DFT results

Task: estimate the r2SCAN result for SrHf7O15 [No. 1].
Answer: electron effective mass m* 5.90 m_0

Q: What does r2SCAN+rVV10 give for CsLiZrBr6 [P-31c]?
A: The electron effective mass m* is 7.80 m_0.

Task: estimate the r2SCAN+U result for MgCoMn3O8 [R-3m].
Answer: electron effective mass m* 1.70 m_0

Task: estimate the r2SCAN+U+rVV10 result for KCu2CrCl8 [P-1].
Answer: electron effective mass m* 13.00 m_0

Q: What does r2SCAN give for Bi3InMo2O12 [No. 15]?
A: The electron effective mass m* is 3.20 m_0.

Task: estimate the r2SCAN result for LaInO3 [No. 167].
Answer: electron effective mass m* 0.52 m_0

Task: estimate the r2SCAN+rVV10 result for Rb2NaYBr6 [P21/c].
Answer: electron effective mass m* 6.10 m_0

Task: estimate the r2SCAN result for CsRb2LaF6 [No. 12].
Answer: electron effective mass m* 0.57 m_0

Task: estimate the r2SCAN+U result for LiFeGeO4 [No. 74].
Answer: electron effective mass m* 2.80 m_0

Task: estimate the r2SCAN+rVV10 result for LaAs2 [P21/c].
Answer: electron effective mass m* 0.46 m_0

Task: estimate the r2SCAN+rVV10 result for K2NaInCl4 [No. 10].
Answer: electron effective mass m* 0.75 m_0

Task: estimate the r2SCAN+rVV10 result for Ba2AuP [No. 225].
Answer: electron effective mass m* 0.18 m_0